compound & symmetry & functional & reaction energy for hydrolysis to H₂S [eV per H₂O] \\
\hline
LaLuS₃ & Cmcm, No. 63 & r2SCAN & -0.51 \\